{"compound": "Mg (0001) deposited on TiSi (210)", "method": "r2SCAN+rVV10", "ideal work of separation [J/m^2]": 1.66, "work of adhesion W_ad (at most 2γ_metal) [J/m^2]": 1.33, "wetting angle [degrees]": 0, "vertical distance across the interface [angstrom]": 2.07}
{"compound": "film of wurtz-stannite Cu2ZnSiS4 (010) on chalcopyrite AgAlTe2 (103)", "method": "r2SCAN+rVV10", "ideal work of separation [J/m^2]": 0.25, "shortest interatomic distance across the interface [angstrom]": 2.58, "interface dipole Δ [eV]": -0.18}